Simulation summary

Task: estimate the r²SCAN + SOC result for electrons in CuNbF6 [Fm-3m] (remark: The undoped crystal's own electrons and holes change the coefficient by 10 μV/K or more up to 10²⁰ per cm³ at 600 K and up to 10²¹ at 900 K, and the second set's often at heavier doping and lower temperature too. Those values, of which some even have their sign reversed, hang on the gap, and on giving electrons and holes the same relaxation time. r2SCAN usually makes a gap too narrow. HSE06 gives these bands a gap of 1.89 eV; The electrons are so heavy that they may hop rather than move in bands, which the calculation assumes).
Answer: highest power factor over relaxation time (300 K) 10 ×10¹⁰ W/(m K² s), highest power factor over relaxation time (600 K) 7.0 ×10¹⁰ W/(m K² s) and highest power factor over relaxation time (900 K) 2.7 ×10¹⁰ W/(m K² s)